DFT results

- SnGeSeTe [R3m, #160], (11-20) facet, 14.9 Å slab: HSE06 conduction band minimum below the vacuum level 4.1 eV
- Ti3HfO8 [Cm, #8], neutral V_O (site 1 of 8), 36-atom cell, μi = μi(pure element): SevenNet-0 (machine-learned potential) formation energy E_f 4.3 eV
- Hg2SSe [P3m1, #156]: PBEsol+D3 E_form -0.2 eV atom⁻¹
- palladium monotelluride, (11-20)-oriented film, ~10 Å thick, outermost Pd replaced by Ca: HSE06 (remark: doubtful: this k-mesh is coarse for a metal) work function φ 4.0 eV
- zinc metasilicate [C2/m, #12], (100) facet, 5.9 Å slab: PBEsol+D3(BJ) (remark: doubtful: it includes the strain energy of another functional's geometry) surface energy per unit area 1.1 J m⁻²
- Ag2NaLiO2 [C2/c, #15], Co_Li, substitution level 1/4: r²SCAN (remark: doubtful: the moment doesn't fit the electron count, so bands are partly filled on this k-mesh) net spin magnetisation per cell 2.969 μB, maximum atom-resolved spin moment 2.373 μB
- ZnMgO2 [P4/mmm, #123], (110) facet, 6.3 Å slab: HSE06@PBE ionization potential 5.7 eV
- tin(IV) oxide [P3_121, #152], (0001) facet, 12.8 Å slab: r²SCAN surface energy per unit area 0.4 J m⁻²
- VNbO5 [Cm, #8], (010) facet, 3.7 Å slab: SevenNet-l3i5 (machine-learned potential) surface energy per unit area 0.5 J m⁻²
- Mo2W2NbTa [Amm2, #38], (010) facet, 4.5 Å slab: PBE N(E) within ~0.2 eV of EF 1.160 states/eV per atom
- GaInBAs3 [P3m1, #156], neutral V_In, supercell of 24 atoms: PBEsol (remark: doubtful) N(E) within ~0.4 eV of EF 0.271 states/eV per atom
- TiSi3O8 [Immm, #71], P_O (site 2 of 3), substitution level 1/24: PBEsol net spin magnetisation per cell 1 μB, maximum atom-resolved spin moment 0.319 μB
- rutile germanium(IV) oxide [P4_2/mnm, #136], (110) facet, 6.3 Å slab: r²SCAN (remark: doubtful: it includes the strain energy of another functional's geometry) surface energy per unit area 1.0 J m⁻²
- KC [Immm], (100) surface, 9.3 Å film: PBE+D3 conduction band minimum below the vacuum level 0.8 eV
- HgGaAlTe4 [C2]: PBEsol hole effective mass (harmonic mean over directions) 0.209 mₑ
- wurtzite magnesium telluride, (10-10) facet, 12.0 Å slab: HSE06@PBE conduction band minimum below the vacuum level 3.1 eV
- corundum-type dirhodium trioxide, neutral O_i, supercell of 40 atoms: rev-vdW-DF2 calculated widest gap in the density of states around EF 0.607 eV, calculated energy gap between occupied and unoccupied states 0.607 eV; vs measured: undoped Rh2O3 (I, R-3c): band gap = 1.4 eV
- tetragonal sodium tetrahydridoborate [P4_2/nmc, #137], (001) facet, 5.8 Å slab: r²SCAN conduction band minimum below the vacuum level 0.5 eV
- Ru2TaTi [P4/mmm, #123], neutral V_Ta, supercell of 32 atoms: PBEsol N(E) within ~0.4 eV of EF 0.461 states/eV per atom
- WNb [Cmmm, #65], (010) facet, 20.5 Å slab: r²SCAN work function φ 4.7 eV
- WMo2Se6 [Cm], sheet, 1 layer: PBE+D3(BJ) calculated direct band gap 1.562 eV
- In3AsSb2 [Imm2, #44], (010) facet, 6.9 Å slab: PBE0+D3(BJ) calculated bandgap 1.6 eV
- RbCsClI [R3m, #160], (11-20) facet, 5.1 Å slab: vdW-DF-cx (remark: doubtful: it includes the strain energy of another functional's geometry) surface energy per unit area 0.2 J m⁻²
- SnTiS4 [P-3m1, #164], neutral S_Sn, biaxially strained by -1.2% in the (0001) plane, supercell of 24 atoms, pure-element chemical potentials: LDA (remark: doubtful: it includes the strain energy of another functional's geometry) formation energy E_f 1.9 eV
- HgMgTe2 [R3m, #160], neutral Hg_i, 28-atom cell, μi = μi(pure element): LAK (remark: doubtful: it includes the strain energy of another functional's geometry) formation energy E_f 1.9 eV
- Al2NiTa [I-4m2, #119], (100) facet, 7.6 Å slab: PBE surface energy per unit area 1.9 J m⁻²
- Bi2Sb2SeTe5, neutral Se-on-Te antisite (next to 1 Bi and 2 Sb) in a sheet, 20-atom cell: PBE0@PBE (remark: doubtful) ionization potential 5.8 eV
- beta-cobalt metal, (111) facet, 6.0 Å slab: LDA calculated bandgap 0.0 eV; vs measured: bulk Co (A1, Fm-3m): band gap = 0 eV (metallic, no gap)
- Al2InScN4 [Pm, #6]: PBE Hill-averaged shear modulus GH 73.55 GPa, polycrystalline Young's modulus (Hill) 190.4 GPa, max. Γ phonon freq. (computed cell) 689.0 1/cm
- AuYGe [Cmc2_1, #36], Hf_Y, substitution level 1/8: PBE ΔE_sub 1.8 eV
- Al5Co2 [P6_3/mmc, #194], neutral V_Co (12-fold site), supercell of 28 atoms: PBEsol average nearest-neighbor outward relaxation at the defect site 0.011 Å, maximum change in position of a host atom 0.089 Å
- ZrGeHf4O12 [I222, #23]: optB88-vdW (remark: doubtful) hole effective mass (harmonic mean over directions) 2.724 mₑ